{"compound": "GaAuZr", "space_group": "P-6m2", "system": "(0001) surface plane, terminated by a half layer of Zr, with Au beneath", "method": "r2SCAN meta-GGA", "surface formation energy [J m⁻²]": 1.69}